Computed values

When the reaction PH3 → PH2* + H* (with the H going to the surface's O, opening one of the surface's Si-O bonds) on SiO2 (amorphous, dried, strained exposed Si, 1.4 free OH/nm²) (1.45 nm² cell) is calculated with r2SCAN+rVV10 (remark: one patch of a glass that a learned potential made; the slab has a lower form), the interatomic distance across the newly formed H–O bond in the relaxed product is 0.96 angstrom and the interatomic distance across the newly formed P–Si bond in the relaxed product is 2.23 angstrom.
We ran r2SCAN+rVV10 on the reaction C3H7Cl2Si* + H2O → C3H8Cl2OSi + H* at a full inhibitor layer of trichloro(propyl)silane (bound by Si(nPr)Cl3 + H* → SiC3H7Cl2* + HCl; 2.5 per nm²) on amorphous HfO2 with 6.7 OH/nm² (1.19 nm² cell) (remark: one patch of a glass that a learned potential made; other bonds change too) and found that its interatomic distance across the newly formed H–O bond in the relaxed product is 0.96 angstrom.